We ran harmonic transition-state theory on r2SCAN+rVV10//rev-vdW-DF2 on breakdown of HCOOH already adsorbed on ruthenium (10-11) into HCO* and OH* (remark: the same calculation in rev-vdW-DF2 missed its lab check on barriers) and found that its 200 °C forward rate constant, log10(k/s⁻¹) is 10.6, its 300 °C forward rate constant, log10(k/s⁻¹) is 11.2, its 400 °C forward rate constant, log10(k/s⁻¹) is 11.5, its 300 °C reverse rate constant per site at unit coverages, log10(k/s⁻¹) is -0.5 and its log10 of the reaction probability per incident gas molecule at 300 °C is 0.0.

We ran harmonic transition-state theory on r2SCAN+rVV10//rev-vdW-DF2 on the dissociation step CH(a) → C(a) + H(a) on Mo(110) with a pre-existing adlayer of 10.7 O atoms per nm² (1.12 nm² surface supercell) (remark: the same calculation in rev-vdW-DF2 missed its lab check on clean surfaces' barriers; the layer has a lower arrangement that the search missed; the layer rearranges into a higher form than its reference, and a lower one may exist) and found that its 200 °C forward rate constant, log10(k/s⁻¹) is 3.4, its 300 °C forward rate constant, log10(k/s⁻¹) is 5.1 and its 400 °C forward rate constant, log10(k/s⁻¹) is 6.3.